Simulation summary

the reaction Rh(acac)3(g) + 1/2 (CH3)3CNH2(g) → Rh(s) + 3 Hacac(g) + 1/2 CH3CCH(g) + 1/2 HCN(g) (Hacac: acetylacetone (enol), acac: acetylacetonate) was studied in ωB97M-V with measured sublimation enthalpies (remark: this method missed its lab check), where its ΔH_298K for the reaction equals 1.22 eV.
Within ωB97M(2) with measured sublimation enthalpies, the reaction Ru(cymene)(tmm)(g) + 2 (CH3)3CNH2(g) → Ru(s) + 10 C2H4(g) + 2 HCN(g) (cymene: p-cymene, tmm: trimethylenemethane) (remark: the same calculation in ωB97M-V missed its lab check) is found to have a ΔH_298K for the reaction of 9.91 eV.
the reaction 2 Al(CH3)3(g) + MoO2I2(g) → Mo(s) + 2 AlI(g) + 2 CO(g) + H2(g) + 4 CH4(g) was studied in ωB97M(2) with measured sublimation enthalpies (remark: the same calculation in ωB97M-V missed its lab check), where its ΔH_298K for the reaction equals 1.83 eV.
the reaction IrF6(g) + 3 H2O(g) → Ir(s) + 3/2 O2(g) + 6 HF(g) was studied in ωB97M-V with measured sublimation enthalpies (remark: this method missed its lab check), where its ΔH_298K for the reaction equals -0.05 eV.
the reaction MoH2Cp2(g) + 3 SiH2I2(g) → MoSi2(s) + SiI2(g) + 5 C2H2(g) + 4 H2(g) + 4 I(g) was studied in CCSD(T) with measured sublimation enthalpies and rev-vdW-DF2's formation energy of the solid, where its ΔH_298K for the reaction equals 15.54 eV.
Within ωB97M(2) with measured sublimation enthalpies and rev-vdW-DF2's formation energy of the solid, the reaction Co(iPr-dad)2(g) + 2 SiH2Cl2(g) → CoSi2(s) + 2 CH3CN(g) + 5 C2H2(g) + 2 HCN(g) + 7 H2(g) + 4 HCl(g) (iPr-dad: 1,4-diisopropyl-1,4-diazabutadiene) (remark: the same calculation in ωB97M-V missed its lab check) is found to have a ΔH_298K for the reaction of 18.18 eV.